PBE+D3(BJ) predicts that Zr₂N₂ClBr (Pmm2, no. 25) (biaxially strained by +1.6% in the (001) plane) has a volume of 21 Å3/atom.